Calculated properties

a (001) superlattice of perovskite SrTiO3 and SrHfO3, 1 and 3 cation planes in turn, stress-free, space group Pc, pseudocubic axes a ≤ b
functional: PBEsol
remark: not checked against measurements; the cell is polar, so this may be a frozen ferroelectric's response; omits the quantum motion that keeps real SrTiO3 non-polar
polarization P from ionic displacements and formal charges: 7.5 μC cm⁻²

perovskite SrTiO3 with 4 Ba for Sr in 8 formula units, one quasi-random cell, (110) film clamped to the lattice of SrRuO3, space group Cc, pseudocubic axes a ≤ b
functional: PBEsol
remark: not checked against measurements; functionals give different space groups; for one orientation of the dopants; the cell is polar, so this may be a frozen ferroelectric's response; omits the quantum motion that keeps real SrTiO3 non-polar; includes local shifts around the defects
polarization P from ionic displacements and formal charges: 17.3 μC cm⁻²

perovskite BaZrO3 with 1 La for Ba and 1 Li for Ba in 8 formula units, lowest arrangement found, stress-free, space group Pm, pseudocubic axes a ≤ b ≤ c
functional: LDA
remark: not checked against measurements; the cell is polar, so this may be a frozen ferroelectric's response; includes local shifts around the defects
polarization P from ionic displacements and formal charges: 8.6 μC cm⁻²

perovskite KTaO3 with 1 Nb for Ta in 8 formula units, stress-free, space group R3m, pseudocubic axes a ≤ b ≤ c
functional: PBEsol
remark: not checked against measurements; functionals disagree on whether it's polar; the soft mode is very sensitive to the pseudopotentials; the cell is polar, so this may be a frozen ferroelectric's response; includes local shifts around the defects
polarization P from ionic displacements and formal charges: 5.1 μC cm⁻²